Simulation summary

Task: estimate the r2SCAN+rVV10//rev-vdW-DF2 result for the surface reaction H2O(ads) → OH(ads) + H(ads) on Cp-covered Ru(10-15) (1.8 Cp nm⁻²) (cell cross-section 1.69 nm^2) (remark: the same calculation in rev-vdW-DF2 missed its lab check on clean surfaces' barriers; any barrier to entering the layer is left out).
Answer: ETS − E(gas-phase reactant) -0.11 eV

Task: estimate the RPBE//rev-vdW-DF2 result for the reaction Rh(EtCp)(chd)* → Rh(cyclo[C(CHCH3)CHCHCHCH])(chd)* + H* on Rh(111) precovered with 7.6 O per nm² (1.57 nm² cell, chd: 1,3-cyclohexadiene) (remark: the layer has a lower arrangement that the search missed; the barrier may be too high, as the path starts above the reactants' lowest state; counts from the reactant's rearranged layer; the top may be too high, as its layer is in a higher form than the reactant's; the search may have missed a lower arrangement of the layer; any barrier to entering the layer is left out).
Answer: ETS − E(gas-phase reactant) 2.07 eV